DFT results

Calculations on Mn8Co intermetallic (I4/mmm) with PBEsol+DMFT at 600 K with a fixed double counting, paramagnetic yield a DMFT bandgap Eg in the PM phase of 0.0 eV, a maximum DMFT instantaneous local moment √⟨m_z²⟩ of 3.60 Bohr magnetons and a DMFT long-time local moment along one axis in the paramagnetic state, maximum over sites of 3.40 Bohr magnetons. Calculations on the manganese boride Mn5B6 (Cmmm) (u: 7.0, double counting: fixed, bands: pbesol, kelvin: 600) with PBEsol+DMFT at 600 K with U = 7 eV and a fixed double counting, paramagnetic yield a DMFT bandgap Eg in the PM phase of 0.0 eV, a DMFT long-time local moment along one axis in the paramagnetic state, maximum over sites of 1.59 Bohr magnetons and a maximum DMFT instantaneous local moment √⟨m_z²⟩ of 2.40 Bohr magnetons. With PBEsol+DMFT at 600 K with a fixed double counting, paramagnetic, we obtain for the chromium sulfide Cr5S8 (C2/m) a DMFT bandgap Eg in the PM phase of 0.0 eV, a maximum DMFT instantaneous local moment √⟨m_z²⟩ of 3.23 Bohr magnetons and a DMFT long-time local moment along one axis in the paramagnetic state, maximum over sites of 2.95 Bohr magnetons. Calculations on ScFe2Si2 (Pbcm) with PBEsol+DMFT at 600 K with a fixed double counting, paramagnetic yield a DMFT bandgap Eg in the PM phase of 0.0 eV, a DMFT quasiparticle mass enhancement m*/mb of 2.57, an electronic specific heat coefficient γ per formula unit from dynamical mean-field theory of 42.3 mJ/(mol K²), a maximum DMFT instantaneous local moment √⟨m_z²⟩ of 1.94 Bohr magnetons and a DMFT long-time local moment along one axis in the paramagnetic state, maximum over sites of 1.02 Bohr magnetons. Calculations on Fe3In3Sn4 intermetallic (Im-3m) with r2SCAN+DMFT at 600 K with a fixed double counting, paramagnetic yield a DMFT bandgap Eg in the PM phase of 0.0 eV. Calculations on Mn3Ga2Al2 (C2/m) with PBEsol+DMFT at 600 K with a fixed double counting, paramagnetic yield a DMFT bandgap Eg in the PM phase of 0.0 eV, a maximum DMFT instantaneous local moment √⟨m_z²⟩ of 3.16 Bohr magnetons and a DMFT long-time local moment along one axis in the paramagnetic state, maximum over sites of 2.83 Bohr magnetons. Calculations on MnGaAl2 intermetallic (I4/mmm) with PBEsol+DMFT at 600 K with a fixed double counting, paramagnetic yield a DMFT bandgap Eg in the PM phase of 0.0 eV, a maximum DMFT instantaneous local moment √⟨m_z²⟩ of 2.66 Bohr magnetons and a DMFT local moment m_loc on long timescales of 2.08 Bohr magnetons. With r2SCAN+DMFT at 600 K with a fixed double counting, paramagnetic, we obtain for YMn2GeSi (I4mm) a DMFT bandgap Eg in the PM phase of 0.0 eV, a maximum DMFT instantaneous local moment √⟨m_z²⟩ of 2.93 Bohr magnetons and a DMFT local moment m_loc on long timescales of 2.43 Bohr magnetons.